Simulation summary

formula; space group; theory; remark; volume [Å³ per atom]
SrGaPO; P3m1; TM; -; 19
Fe2RuZn3; P4/mmm; HSE06; doubtful: the cell isn't fully relaxed; 14
Sb2Se2S; C2/m; PET-OMAD-S+D3(BJ) (machine-learned potential); -; 24
Na2PbHgCl6; R3; PET-MAD-S 1.6 (machine-learned potential); -; 27